First-principles data

Crystal & Symmetry & Case & Functional & Remark & Density of states within about 0.4 eV of the Fermi level [states/eV per atom] \\
\hline
orthorhombic NbSi$_8$Ti$_4$Zr$_3$ & Pmm2 & ε$_{biax}$ = +1.6% in the (001) plane & DFT (PBEsol) & - & 0.578 \\
spinel Ni$_2$O$_4$Zn & - & spin-paired calculation & DFT (LDA) & doubtful & 0.825 \\